Computed values

niobium monophosphide [I4$_1$md, no. 109], (110) facet, 3.5 Å film / PBE / surface energy 2.09 J m-2
NiSi2 [Fm-3m], (111) surface, 15.6 Å film / PBEsol / surface energy 1.22 J m-2